First-principles data

* MnRu$_{2}$Al$_{3}$ (P4/mmm): DFT-r2SCAN (remark: doubtful) V/N 13.6 Å3/atom
* Cu$_{2}$CoAl$_{4}$ (P4/mmm): PBEsol+SOC density of states within about 0.2 eV of the Fermi energy 0.413 states/eV per atom
* ZrS$_{2}$O$_{8}$ (C2/m): HSE06+BSE binding energy of the lowest Q = 0 exciton 1.791 eV, first bright exciton energy E$_{X}$ 4.402 eV, E$_{onset}$ (α = 10 μm⁻¹) 4.289 eV, reflectance R at λ = 589 nm 8.605 %, refractive index at 589 nm 1.830
* strontium hexafluoroaurate (P$\bar{4}$m2): rev-vdW-DF2 V/N 17.0 Å3/atom